| Compound | Space group | System | Functional | Remark | Result |
|---|---|---|---|---|---|
| amorphous InGaZnO4 | - | reaction In-O + NH3 → In-NH2 + H-O of one molecule with one In-O bond, mean over 3 typical bonds | PBE0-D3(BJ) on r2SCAN+rVV10 geometries | the same calculation in r2SCAN+rVV10 missed its lab check on reaction energies; a learned potential made the glass; the search is unsure in glasses with a metal; at some sites the attacked bond doesn't fully break | ΔE$_{r}$ with respect to the isolated gas molecule and the empty glass host (exothermic if < 0) 1.48 eV |
| ordered Ga$_{0.5}$Al$_{0.5}$Sb | P-4m2 | H interstitial defect, alloy with an ordered atomic arrangement | HSE | a lower state may be missing; spin-orbit coupling matters here, and is left out | ε(+1/-1) − E$_{v}$ 0.50 eV; E$_{c}$ − ε(+1/-1) 0.59 eV |
| oxidation of the Ge–Si bond in SiGe (modeled as the cluster GeH$_{2}$(SiH$_{3}$)-SiH$_{3}$) by H$_{2}$O$_{2}$ together with H$_{3}$O⁺ in water | - | extra explicit H2O: 3, etchant: 1 M and preassociated, oxidation: single-step | ωB97M-V/SMD//B3LYP-D4 | this method missed its lab check; ωB97M-V's barriers for Ge and SiGe are far above those from measured etch rates | largest free energy barrier at 25 °C measured from the reactants or any preceding minimum 130.5 kJ mol⁻¹; log10(k$_{Eyring}$/s⁻¹) per bond at 25 °C with 1 mol/L pre-associated etchant -10.1 |
| oxygen vacancy with an added nitrogen atom near the interface of amorphous SiO$_{2}$ deposited on β-Ga$_{2}$O$_{3}$(-201) | - | 1.0 Å inside β-phase Ga$_{2}$O$_{3}$ from interface #1 | HSE | one site in one model | total spin magnetization in charge state +1 0.00 Bohr magnetons; shortest bond distance from the N atom, to a neighbouring O, charge state +1 1.420 Å; Q(N) from IAO analysis, charge state +1 -0.47 e |
| ZrSi$_{2}$ | Cmcm | suspended (010)-oriented film, 1.73 nm in thickness,, 11 atomic planes, Si termination top and bottom, bulk-truncated d$_{12}$(Si–Zr) = 2.14 Å, 300 K, I ∥ [001] | PBEsol on rescaled r2SCAN geometries | not checked against measurements | width-normalised ballistic conductance for a chemical potential shift of -0.2 eV 13.3 G₀/nm; width-normalised ballistic conductance for a chemical potential shift of -0.1 eV 13.4 G₀/nm; width-normalised ballistic conductance for a chemical potential shift of +0.1 eV 10.8 G₀/nm; width-normalised ballistic conductance for a chemical potential shift of +0.2 eV 10.1 G₀/nm |
| gaseous WCl3(OH) | - | name: trichloro(hydroxo)tungsten | G0W0@ωB97X-D3(BJ)//ωB97X-D3(BJ) | not checked against measurements | binding energy of the occupied level numbered 7 from the HOMO, degenerate sets counted once 13.1 eV; binding energy of the occupied level numbered 8 from the HOMO, degenerate sets counted once 13.1 eV; binding energy of the occupied level numbered 9 from the HOMO, degenerate sets counted once 13.6 eV; binding energy of the occupied level numbered 10 from the HOMO, degenerate sets counted once 13.7 eV; binding energy of the occupied level numbered 11 from the HOMO, degenerate sets counted once 14.0 eV; binding energy of the occupied level numbered 12 from the HOMO, degenerate sets counted once 14.1 eV |
| C$_{2}$H$_{5}$/RuAl(110) with mixed Al/Ru termination | - | - | optB88-vdW//rev-vdW-DF2 | the same calculation in rev-vdW-DF2 missed its lab check | formation energy ΔE$_{f}$ with respect to gaseous CH$_{4}$ and H$_{2}$ 0.91 eV |
| interstitial F at the metastable form of the Σ5 (310)[001] symmetric tilt grain boundary in θ-CuAl2 | - | one solute atom per 0.91 nm² | r²SCAN | not checked against measurements | Rice-Wang change in cleavage work per impurity atom (negative when embrittling), impurity at its minimum-energy site on either cleaved surface -0.84 eV; solute-induced change in work of separation, with the solute at its most stable site on either fracture surface -0.15 J m⁻² |